Calculated properties

vdW-DF gives NaKNiF<sub>4</sub> in I4mm (remark: doubtful) an average electron effective mass of 1.60 m0.